MACE-MPA-0 (machine-learned potential) gives the (110) surface of ScHfCuGa (F-43m) (6.9 Å film) a γ_surf of 1.33 J/m². PBEsol predicts that a N substitutional on O (N_O) in CaIrO3 (P6_322) (substitution level 1/18) has a DOS within ~0.4 eV of EF of 0.403 states/eV per atom. r2SCAN+D3(BJ) gives a neutral W vacancy (site 2 of 2) in TaW2MoSe8 (Cm) (24-atom cell, from the pure elements) an E_form of 3.62 eV. rev-vdW-DF2 gives CsPdO6I (11-20) (P312) (10.3 Å slab) an E_vac − E_CBM of 5.57 eV. r2SCAN predicts that Pt3Cu2 (110) (P4/m) (8.6 Å slab) has a WF of 4.92 eV. rev-vdW-DF2 gives a neutral Ga-on-Pt antisite (Ga_Pt) (next to 2 Ga, 8 Pt and 2 Ti) in TiPt6Ga (P4/mmm) (32-site supercell, all Δμ = 0 relative to the elemental phases) (remark: doubtful: it includes the strain energy of another functional's geometry) an E_form of -0.18 eV. PET-MAD-S 1.6 (machine-learned potential) gives ScTaN2 (11-20) (P6_3/mmc) (7.6 Å slab) a γ_surf of 3.10 J/m². r2SCAN+SOC gives VMo4 (010) (C2/m) (4.4 Å slab) (remark: doubtful: it includes the strain energy of another functional's geometry) a γ_surf of 2.99 J/m².